First-principles data

| Formula | Symmetry | Theory | Result |
|---|---|---|---|
| tetragonal PrNi2Si2 | #139 | r²SCAN | formation energy -0.80 eV atom⁻¹ |
| monoclinic TlCrP2O7 | #14 | r2SCAN+U | formation energy -2.35 eV atom⁻¹ |
| monoclinic La6AsSe2S3 | #12 | r2SCAN+rVV10 | reflection dip wavelength λ_dip 580 nm; reflectivity at the dip 11 % |
| orthorhombic ZnBr2·2H2O | #71 | r2SCAN+rVV10 shifted to the HSE06 gap | RI (long-wavelength limit) 1.70; electronic contribution to the dielectric constant 2.89; real refractive index (589 nm) 1.73; birefringence in the long-wavelength limit 0.026; birefringence at a wavelength of 589 nm 0.026; νd 36 |